First-principles data

According to DFT-r2SCAN, URuH$_6$ in R$\bar{3}$m has a net spin moment of 0.25 μ_B/atom.
At the r2SCAN+rVV10 level, KCdPuTe3 in Cmcm shows a net spin moment of 0.83 μ_B/atom.
At the r2SCAN+U+rVV10 level, RbNiAsCl$_6$ in P312 shows a net spin moment of 0.22 μ_B/atom.
According to r2SCAN+U+rVV10, FePdBr5 in C2/c has a net spin moment of 0.00 μ_B/atom.
At the DFT-r2SCAN level, Zr$_2$Sn in P4/nmm shows a net spin moment of 0.00 μ_B/atom.
According to r2SCAN+rVV10, K$_2$CrSe$_3$ in C2/c has a net spin moment of 0.33 μ_B/atom.
According to DFT-r2SCAN, SrLa$_2$Ru in R3m has a net spin moment of 0.04 μ_B/atom.
At the r2SCAN+rVV10 level, RbIrHCl6 in Pm shows a net spin moment of 0.00 μ_B/atom.
At the DFT-r2SCAN level, MgIn(BO$_3$)$_2$ in R$\bar{3}$ shows a net spin moment of 0.10 μ_B/atom.
According to DFT-r2SCAN, WCrMn in Imma has a net spin moment of 0.00 μ_B/atom.
At the DFT-r2SCAN level, FePtCu$_2$ in Pmm2 shows a net spin moment of 0.00 μ_B/atom.
At the r2SCAN+rVV10 level, Ba$_6$RhF in C2/m shows a net spin moment of 0.11 μ_B/atom.
According to r2SCAN+rVV10, C$_{10}$H$_{16}$Br$_2$N$_2$Ni in P$\bar{1}$ has a net spin moment of 0.00 μ_B/atom.
According to DFT-r2SCAN, FePd$_5$Au$_2$ in I4/mmm has a net spin moment of 0.58 μ_B/atom.
According to r2SCAN+rVV10, C$_{13}$H$_{14}$Cl$_2$CoN$_2$ in Imm2 has a net spin moment of 0.00 μ_B/atom.
According to DFT-r2SCAN, Ti$_3$Mn in Cmcm has a net spin moment of 0.29 μ_B/atom.